compound  space group  case  theory  change in the relaxation volume on pairing [Å³]  largest displacement of a host atom [Å]  Bader charge of N [e]  shortest N-Co distance [Å]
Co  Fm-3m  N-N pair (interstitial N), 108-site supercell, 3.66 Å apart, sharing 1 host neighbour, each N beside 6 Co  DFT (r2SCAN)  -0.4  0.16  -1.21  1.83